Computed values

- Hf₂Cu₂Al (P4/mbm, no. 127): DFT (r2SCAN) d_NN(Cu–Cu) 2.44 angstrom, minimum Cu–Al interatomic distance 2.65 angstrom, minimum Hf–Cu interatomic distance 2.65 angstrom
- V₃MoGa₂C₂ (P3m1, no. 156): DFT (r2SCAN) minimum V–C interatomic distance 2.01 angstrom, minimum Mo–C interatomic distance 2.11 angstrom, minimum V–Ga interatomic distance 2.69 angstrom
- Fe₂NiRh₉ (P4/mmm, no. 123): DFT (r2SCAN) minimum Ni–Rh interatomic distance 2.65 angstrom, d_NN(Rh–Rh) 2.65 angstrom, minimum Fe–Rh interatomic distance 2.66 angstrom
- LaYPt (P4/nmm, no. 129): DFT (r2SCAN) minimum La–Pt interatomic distance 2.78 angstrom, minimum Y–Pt interatomic distance 2.88 angstrom
- Na₃Ca₂SbS₆ (C2/m, no. 12): DFT (r2SCAN) minimum Sb–S interatomic distance 2.53 angstrom, minimum Ca–S interatomic distance 2.81 angstrom, minimum Na–S interatomic distance 2.83 angstrom
- LaNiZn₁₁ (C2/m, no. 12): DFT (r2SCAN) minimum Ni–Zn interatomic distance 2.49 angstrom, d_NN(Zn–Zn) 2.49 angstrom, minimum La–Zn interatomic distance 3.18 angstrom
- Ti2SiP3 (P-4m2): DFT (r2SCAN) minimum Si–P interatomic distance 2.37 angstrom, minimum Ti–P interatomic distance 2.57 angstrom
- Cs₂Sn(NH₂)₆ (P3̄, no. 147): r2SCAN+rVV10 minimum N–H interatomic distance 1.02 angstrom, minimum Sn–N interatomic distance 2.19 angstrom, minimum Cs–N interatomic distance 3.14 angstrom
- Co₂PdTa₄Se₁₂ (C2/m, no. 12): r2SCAN+rVV10 minimum Co–Se interatomic distance 2.37 angstrom, minimum Pd–Se interatomic distance 2.44 angstrom, minimum Ta–Se interatomic distance 2.50 angstrom
- Sr₆PdAu (R3̄, no. 148): DFT (r2SCAN) minimum Sr–Pd interatomic distance 3.04 angstrom, minimum Sr–Au interatomic distance 3.12 angstrom
- Mg₅PdIn₂ (I4/mmm, no. 139): DFT (r2SCAN) d_NN(Mg–Mg) 2.94 angstrom, minimum Mg–Pd interatomic distance 2.94 angstrom, d_NN(In–In) 3.07 angstrom
- CsAg4Mn3Cl12 (R32): r2SCAN+U+rVV10 minimum Mn–Cl interatomic distance 2.43 angstrom, minimum Ag–Cl interatomic distance 2.46 angstrom, minimum Cs–Cl interatomic distance 3.49 angstrom
- Ca₂MgAu₄Si₃ (P4̄m2, no. 115): DFT (r2SCAN) minimum Au–Si interatomic distance 2.41 angstrom, minimum Mg–Au interatomic distance 2.62 angstrom, minimum Ca–Si interatomic distance 3.23 angstrom
- Ba₅AlRu₂O₁₁ (Pnma, no. 62): DFT (r2SCAN) minimum Al–O interatomic distance 1.74 angstrom, minimum Ru–O interatomic distance 1.87 angstrom, minimum Ba–O interatomic distance 2.50 angstrom
- Y₂ScZnC (P4/mmm, no. 123): DFT (r2SCAN) minimum Sc–C interatomic distance 2.21 angstrom, minimum Y–C interatomic distance 2.47 angstrom, minimum Y–Zn interatomic distance 3.31 angstrom
- K₃ReH₈ (I4̄2m, no. 121): DFT (r2SCAN) minimum Re–H interatomic distance 1.70 angstrom, minimum K–H interatomic distance 2.61 angstrom
- V₂Mn₄Ga₃ (P3̄m1, no. 164): DFT (r2SCAN) minimum Mn–Ga interatomic distance 2.54 angstrom, minimum V–Mn interatomic distance 2.59 angstrom
- YFe₆As₄ (P6̄m2, no. 187): DFT (r2SCAN) minimum Fe–As interatomic distance 2.39 angstrom, d_NN(Fe–Fe) 2.50 angstrom, minimum Y–As interatomic distance 2.91 angstrom
- La2Rh3SnGe4 (P-4m2): DFT (r2SCAN) minimum Rh–Ge interatomic distance 2.41 angstrom, minimum Sn–Ge interatomic distance 2.71 angstrom, minimum La–Ge interatomic distance 3.28 angstrom
- Li₃Mg₂OsO₆ (C2/m, no. 12): DFT (r2SCAN) minimum Os–O interatomic distance 1.98 angstrom, minimum Mg–O interatomic distance 2.07 angstrom, minimum Li–O interatomic distance 2.11 angstrom
- Pu₂Br₂Cl₃ (C2/m, no. 12): r2SCAN+U minimum Pu–Cl interatomic distance 2.88 angstrom, minimum Pu–Br interatomic distance 3.04 angstrom
- Rb2CaCe2Se6 (C2/m): r2SCAN+rVV10 minimum Ce–Se interatomic distance 2.86 angstrom, minimum Ca–Se interatomic distance 2.97 angstrom, minimum Rb–Se interatomic distance 3.44 angstrom
- ternary skutterudite Ge₃Ir₂Se₃: DFT (r2SCAN) minimum Ge–Ir interatomic distance 2.39 angstrom, minimum Ir–Se interatomic distance 2.51 angstrom
- SrCa₃La₂Sb₂O₁₂ (P1, no. 1): DFT (r2SCAN) minimum Sb–O interatomic distance 1.98 angstrom, minimum Ca–O interatomic distance 2.27 angstrom, minimum La–O interatomic distance 2.39 angstrom, minimum Sr–O interatomic distance 2.49 angstrom
- NaIBr₄ (C2/c, no. 15): r2SCAN+rVV10 minimum I–Br interatomic distance 2.65 angstrom, minimum Na–Br interatomic distance 2.91 angstrom
- RbNaPuO₃ (P2₁/m, no. 11): DFT (r2SCAN) minimum Pu–O interatomic distance 2.05 angstrom, minimum Na–O interatomic distance 2.36 angstrom, minimum Rb–O interatomic distance 2.76 angstrom
- Mg4PdPt (C2/m): DFT (r2SCAN) minimum Mg–Pt interatomic distance 2.71 angstrom, minimum Mg–Pd interatomic distance 2.73 angstrom
- NaCuUS4 (P21/m): DFT (r2SCAN) minimum Cu–S interatomic distance 2.22 angstrom, minimum U–S interatomic distance 2.58 angstrom, minimum Na–S interatomic distance 2.85 angstrom
- Y₃MgAg₄ (P4/mmm, no. 123): DFT (r2SCAN) minimum Mg–Ag interatomic distance 3.05 angstrom, minimum Y–Ag interatomic distance 3.05 angstrom
- D019 Fe3Sn (P63/mmc): DFT (r2SCAN) d_NN(Fe–Fe) 2.48 angstrom, minimum Fe–Sn interatomic distance 2.75 angstrom
- La₄Mg₃Ga (P4/mmm, no. 123): DFT (r2SCAN) minimum La–Ga interatomic distance 3.26 angstrom, minimum La–Mg interatomic distance 3.42 angstrom
- Cs₂Li₂GeCl₆ (C2/m, no. 12): r2SCAN+rVV10 minimum Li–Cl interatomic distance 2.23 angstrom, minimum Ge–Cl interatomic distance 2.65 angstrom, minimum Cs–Cl interatomic distance 3.48 angstrom